formula  functional  remark  thermochemical threshold at 0 K [eV]
dissociative electron attachment to gas-phase BiOF yielding O⁻ and BiF  PBE0-D3(BJ)//ωB97X-D3(BJ)  not checked against measurements  2.06